When La4Ni3CO7 (C2) (middle pair) is calculated with HSE06 hybrid DFT (remark: doubtful: it includes the strain energy of another functional's geometry), the energy of the pair relative to the two isolated defects is -0.063 eV. We ran optB88-vdW on Mg₆La₃Zn₃AsP₈ (P31m) (close pair) (remark: doubtful: it includes the strain energy of another functional's geometry) and found that its energy of the pair relative to the two isolated defects is 0.016 eV. When Ge₁₄Sb₂Se₁₉ (R3) (far pair) is calculated with HSE06 hybrid DFT (remark: doubtful: it includes the strain energy of another functional's geometry), the energy of the pair relative to the two isolated defects is -0.288 eV. When TaMo3Se7Cl (Amm2) (close pair) is calculated with HSE06+D3(BJ) (remark: doubtful: it includes the strain energy of another functional's geometry), the energy of the pair relative to the two isolated defects is 0.562 eV. When ZnAg₅Nb₂S₈ (P1) (close pair) is calculated with HISS (remark: doubtful: it includes the strain energy of another functional's geometry), the energy of the pair relative to the two isolated defects is -0.096 eV. When Mg₈C₈GeN₁₅ (P1) (middle pair) is calculated with PET-OMat-S (machine-learned potential), the energy of the pair relative to the two isolated defects is -2.304 eV. When Al₄GaB₇P₁₂ (P3m1) (far pair) is calculated with B3PW91 (remark: doubtful: it includes the strain energy of another functional's geometry), the energy of the pair relative to the two isolated defects is -0.646 eV. When Sr₃Ca₅LuAs₆ (C2/m) (close pair) is calculated with r2SCAN meta-GGA (remark: doubtful), the energy of the pair relative to the two isolated defects is -0.190 eV. We ran HISS on Ca2Au4SO7 (P1) (middle pair) (remark: doubtful: it includes the strain energy of another functional's geometry) and found that its energy of the pair relative to the two isolated defects is -0.205 eV. When Mg₃Pb₁₂Te₂S₁₀Se₃ (Cm) (close pair) is calculated with r2SCAN meta-GGA, the energy of the pair relative to the two isolated defects is -0.081 eV. When SrHf₁₄Si₉ (P1) (far pair) is calculated with HISS (remark: doubtful: it includes the strain energy of another functional's geometry), the energy of the pair relative to the two isolated defects is 0.939 eV. When Sc₄Al₄SO₁₁ (P1) (far pair) is calculated with vdW-DF2 (remark: doubtful: it includes the strain energy of another functional's geometry), the energy of the pair relative to the two isolated defects is -0.412 eV. We ran DFT (PBEsol) on Al13Ge2P10Sb5 (P1) (middle pair) and found that its energy of the pair relative to the two isolated defects is -0.273 eV. When Hg₂Sb₁₂Se₇Te₁₄ (P1) (close pair) is calculated with rVV10 (remark: doubtful), the energy of the pair relative to the two isolated defects is 0.004 eV. We ran HSE06 hybrid DFT on HfMo₁₁Ge₄ (Immm) (close pair) (remark: doubtful: it includes the strain energy of another functional's geometry) and found that its energy of the pair relative to the two isolated defects is 0.466 eV. We ran r2SCAN meta-GGA on Y₃CuSnSeS₆ (P6₃) (far pair) and found that its energy of the pair relative to the two isolated defects is -0.048 eV. We ran HISS on NaCd₇O₈ (P4/mmm) (far pair) (remark: doubtful: it includes the strain energy of another functional's geometry) and found that its energy of the pair relative to the two isolated defects is 0.195 eV. We ran r²SCAN+SOC on Ta₅MoIr₆ (Cm) (close pair) (remark: doubtful: it includes the strain energy of another functional's geometry) and found that its energy of the pair relative to the two isolated defects is 0.112 eV. We ran r2SCAN meta-GGA on Cu₅SbAs₂Se₈ (P1) (middle pair) (remark: doubtful: the reference from which the result counts may be unsound) and found that its energy of the pair relative to the two isolated defects is -0.837 eV. We ran vdW-DF3-opt1 on Ir₄ZnSn₇ (Immm) (close pair) (remark: doubtful: it includes the strain energy of another functional's geometry) and found that its energy of the pair relative to the two isolated defects is 0.215 eV. When Sc₈GaB₁₈ (R3̄m) (far pair) is calculated with PET-OMAD-S (machine-learned potential), the energy of the pair relative to the two isolated defects is 0.118 eV. When Be₁₃AsTe₁₂ (P1̄) (middle pair) is calculated with GFN1-xTB (tight binding) (remark: doubtful: it relaxed to a cell whose proportions differ from the given one's by over 8%), the energy of the pair relative to the two isolated defects is -0.056 eV. When Cu₂As₂ClF₉ (P1) (far pair) is calculated with TM (remark: not the ground state; doubtful: it includes the strain energy of another functional's geometry), the energy of the pair relative to the two isolated defects is -0.498 eV. When Ti₈MoSi₃C₃ (Cm) (middle pair) is calculated with DFT-LDA (remark: doubtful: it includes the strain energy of another functional's geometry), the energy of the pair relative to the two isolated defects is -0.068 eV. When Ag₄Te₁₁SI₄ (P1) (close pair) is calculated with AM05 (remark: doubtful: it includes the strain energy of another functional's geometry), the energy of the pair relative to the two isolated defects is -0.166 eV. When Zr₂AlFe₇Au₂ (P2₁) (middle pair) is calculated with HISS (remark: doubtful: it includes the strain energy of another functional's geometry), the energy of the pair relative to the two isolated defects is 0.130 eV. When Hf2Zr5MoC4N4 (Cm) (far pair) is calculated with HSE06 hybrid DFT (remark: doubtful: it includes the strain energy of another functional's geometry), the energy of the pair relative to the two isolated defects is 0.634 eV. When Ga12Al6O2N13As3 (Cm) (close pair) is calculated with r²SCAN+D4 (remark: doubtful: the cells may differ in a second way, such as a distortion that only some of them made, so their differences needn't come from the stated change), the energy of the pair relative to the two isolated defects is -1.484 eV. We ran HSE06 hybrid DFT on Fe₇PdB₄ (Imma) (middle pair) (remark: doubtful: it includes the strain energy of another functional's geometry) and found that its energy of the pair relative to the two isolated defects is -0.144 eV. When ordered KCu₂NbTe₀.₅Se₃.₅ (Cm) (far pair) is calculated with r²SCAN+D3(BJ)+SOC (remark: doubtful: it includes the strain energy of another functional's geometry), the energy of the pair relative to the two isolated defects is 0.004 eV. When In₇HgP₄As₄ (P1) (far pair) is calculated with r²SCAN-L (remark: doubtful: it includes the strain energy of another functional's geometry), the energy of the pair relative to the two isolated defects is 0.083 eV. We ran rev-vdW-DF2 on Sr₄Pt₂Cu₆PbAs₇ (Cm) (far pair) (remark: doubtful: it includes the strain energy of another functional's geometry) and found that its energy of the pair relative to the two isolated defects is -0.228 eV.